{"compound": "Li₂Cd₃SiAs₄", "space_group": "I4̄2m", "method": "r2SCAN with independent particles and r2SCAN's gap, where absorption reaches 1 per μm", "threshold energy hν for an absorption coefficient of 1 per micron [eV]": 0.61}
{"compound": "KInTe₂", "space_group": "I4/mcm", "method": "r2SCAN+rVV10 with independent particles and HSE06's gap, where absorption reaches 1 per μm", "remark": "by direct transitions alone, 0.79 eV above the indirect gap", "threshold energy hν for an absorption coefficient of 1 per micron [eV]": 2.51}
{"compound": "HgSbO₃", "space_group": "P3̄1m", "method": "r2SCAN with independent particles and HSE06's gap, where absorption reaches 1 per μm", "remark": "by direct transitions alone, 0.25 eV above the indirect gap", "threshold energy hν for an absorption coefficient of 1 per micron [eV]": 2.15}
{"compound": "K₃Au₃Sb₂", "space_group": "R3̄m", "method": "an independent-particle absorption spectrum (r2SCAN, shifted to HSE06's gap)", "remark": "by direct transitions alone, 0.09 eV above the indirect gap", "threshold energy hν for an absorption coefficient of 1 per micron [eV]": 1.56}
{"compound": "CaHfS₃", "space_group": "Cmcm", "system": "gap: HSE06, wavelength: 589, thickness: 500", "method": "PBEsol with independent particles and HSE06's gap, where absorption reaches 1 per μm", "remark": "by direct transitions alone, 0.75 eV above the indirect gap", "threshold energy hν for an absorption coefficient of 1 per micron [eV]": 2.02}
{"compound": "BaCaSi", "space_group": "Pnma", "system": "gap: own, wavelength: 589, thickness: 500", "method": "r2SCAN with independent particles and LAK's gap, where absorption reaches 1 per μm", "threshold energy hν for an absorption coefficient of 1 per micron [eV]": 0.63}
{"compound": "Be₃As₂", "space_group": "Pn3̄m", "method": "an independent-particle absorption spectrum (r2SCAN+rVV10, shifted to HSE06's gap)", "threshold energy hν for an absorption coefficient of 1 per micron [eV]": 0.61, "ion-clamped dielectric constant within the independent-particle approximation (IPA)": 12.31, "spread in the absorption edge across light polarizations [eV]": 0.00, "calculated absorption onset relative to the band gap [eV]": 0.03}
{"compound": "ZnSnTe₅", "space_group": "I4̄", "system": "gap: own, wavelength: 589, thickness: 500", "method": "r2SCAN+rVV10 with independent particles and r2SCAN+rVV10's gap, where absorption reaches 1 per μm", "threshold energy hν for an absorption coefficient of 1 per micron [eV]": 1.04}
{"compound": "Rb₄Na₂Zn₂O₅", "space_group": "C2/m", "method": "r2SCAN+rVV10 with independent particles and HSE06's gap, where absorption reaches 1 per μm", "threshold energy hν for an absorption coefficient of 1 per micron [eV]": 3.03}
{"compound": "rutile SnO2", "space_group": "P42/mnm", "system": "gap: HSE06, wavelength: 589, thickness: 500", "method": "r2SCAN with independent particles and HSE06's gap, where absorption reaches 1 per μm", "threshold energy hν for an absorption coefficient of 1 per micron [eV]": 3.62}
{"compound": "Sr₃AsP", "space_group": "R3̄", "system": "gap: own, wavelength: 589, thickness: 500", "method": "r2SCAN with independent particles and optB88-vdW's gap, where absorption reaches 1 per μm", "remark": "by direct transitions alone, 0.19 eV above the indirect gap", "threshold energy hν for an absorption coefficient of 1 per micron [eV]": 1.13}
{"compound": "Cs₂PdBr₄", "space_group": "P4/mmm", "method": "r2SCAN+rVV10 with independent particles and HSE06's gap, where absorption reaches 1 per μm", "threshold energy hν for an absorption coefficient of 1 per micron [eV]": 3.56}
{"compound": "K₃Au₃As₂", "space_group": "R3̄m", "method": "an independent-particle absorption spectrum (r2SCAN, shifted to HSE06's gap)", "threshold energy hν for an absorption coefficient of 1 per micron [eV]": 1.62, "ion-clamped dielectric constant within the independent-particle approximation (IPA)": 8.57, "spread in the absorption edge across light polarizations [eV]": 0.80, "calculated absorption onset relative to the band gap [eV]": 0.01}
{"compound": "BaHgS₂", "space_group": "Cmc2₁", "method": "r2SCAN with independent particles and vdW-DF-cx's gap, where absorption reaches 1 per μm", "threshold energy hν for an absorption coefficient of 1 per micron [eV]": 1.20}
{"compound": "InCl₃", "space_group": "C2/m", "method": "r2SCAN+rVV10 with independent particles and G0W0's gap, where absorption reaches 1 per μm", "remark": "by direct transitions alone, 0.12 eV above the indirect gap", "threshold energy hν for an absorption coefficient of 1 per micron [eV]": 6.20}
{"compound": "Li₄Cd₃ZnP₄", "space_group": "I4̄2m", "system": "gap: HSE06, wavelength: 1550, thickness: 500", "method": "r2SCAN with independent particles and HSE06's gap, where absorption reaches 1 per μm", "threshold energy hν for an absorption coefficient of 1 per micron [eV]": 1.68}